Formula & Space group & Case & Functional & Remark & Lowest of the three principal elastic dipole components, charge -1, Fermi level pinned to the VBM (positive = lattice dilation) [eV] & P$_{2}$ (principal elastic dipole components ordered P$_{1}$ ≤ P$_{2}$ ≤ P$_{3}$, positive = expansive), q = -1, E$_{F}$ = E$_{VBM}$ [eV] & Maximum principal elastic dipole, charge -1, E$_{F}$ − E$_{VBM}$ = 0 (positive for expansion) [eV] \\
\hline
4H-SiC & P6$_{3}$mc & Cu-for-Si substitution, in its lowest form at each charge & r2SCAN & not checked against measurements & 0.9 & 0.9 & 13.3 \\